With r2SCAN+rVV10, we obtain for AuInMoS4 in P2 a computed band gap of 1.1 eV.

With r2SCAN meta-GGA, we obtain for Sr2Al6O11 in Pnnm a formation energy from the elements of -3.3 eV/atom.

Calculations on Ag2CrSi in P4/nmm with r2SCAN meta-GGA yield a theoretical density of 8.33 g/cm³, an E_hull (compound itself excluded from the hull) of 49 meV atom⁻¹ and a density of states at the Fermi level of 0.22 per eV per atom.

Calculations on CoThCl6 in C2/c with r2SCAN+U+rVV10 yield an average volume per atom of 25 Å3/atom.

Calculations on SrMo2SnAs6 in P-1 with r2SCAN meta-GGA yield a theoretical density of 6.45 g/cm³, an E_hull (compound itself excluded from the hull) of 78 meV atom⁻¹, a cohesive energy per atom of 3.74 eV/atom and a density of states at the Fermi level of 0.26 per eV per atom.

Calculations on GeSbAsSe5 in C2 with r2SCAN+rVV10 yield a computed Eg (direct) of 0.81 eV.

With r2SCAN meta-GGA, we obtain for Co4NiIr5 in P2/c a computed band gap of 0.0 eV.

With r2SCAN+rVV10, we obtain for ZnSnWSe5 in P-1 a net magnetization of 0.0 μ_B/atom.

Calculations on Ba2ThZr4N8 in R-3m with r2SCAN meta-GGA yield a theoretical density of 7.19 g/cm³, an E_hull (compound itself excluded from the hull) of 232 meV atom⁻¹ and a cohesive energy per atom of 6.23 eV/atom.

Calculations on TaMoCrC in P4/nmm with r2SCAN meta-GGA yield a formation energy from the elements of -0.3 eV/atom.

With r2SCAN meta-GGA, we obtain for the (101) surface of Hf2Ti2C3 in C2/m a surface energy γ of 2.1 J/m².

With r2SCAN+rVV10, we obtain for Na4MgWO6(010) in Fdd2 an IP of 4.2 eV.